[HSE06 on r2SCAN geometries] CdTe (F-43m) with Br replacing 6.25% of the Te atoms (9.0×10²⁰ cm⁻³), periodic doping, neutral charge state, lattice vectors held at pristine r2SCAN+rVV10 values, SOC off (remark: not checked against measurements; the Fermi level is uncertain; the sampled k-points may miss some valleys): Fermi level position with respect to the conduction band edge (EF − Ec) = 1.195 eV
[DFT-r2SCAN] Zn₂SnO₄ (P₄₁₂₂) with Al replacing 6.25% of the Zn atoms, i.e. 1.5×10²¹ Al atoms per cm³, r2SCAN cell dimensions of the dopant-free crystal, periodic neutral dopants on 6-coordinate sites with O ligands, local point group 2, spin-orbit effects excluded (remark: not checked against measurements): EF − EC (rigid-band approximation, undoped host at the same electron concentration) = 1.380 eV, DOS at the Fermi level in the rigid-band approximation (undoped host, same electron density) = 2.2e+21 per eV per cm³